| formula | symmetry | functional | electrical resistivity at 300 K [micro-ohm cm] | experimental value |
|---|---|---|---|---|
| hexagonal PtSn | - | PBEsol + SOC | 8.7 | - |
| MnRhBi3 | Cmmm | DFT (PBEsol) | 96.0 | - |
| DyZn12 | I4/mmm | r2SCAN meta-GGA | 10.0 | - |
| Nb4AuIn | Cmmm | PBEsol + SOC | 23.0 | - |
| Y6MgAl5 | Cmmm | r2SCAN meta-GGA | 27.0 | - |
| orthorhombic Mo2C | - | r2SCAN meta-GGA | 34.0 | resistivity 71 μΩ cm (orthorhombic) |
| LaCu2GaSi | P4/nmm | r2SCAN meta-GGA | 18.0 | - |
| ScZrNi2Al4 | Amm2 | r2SCAN meta-GGA | 19.0 | - |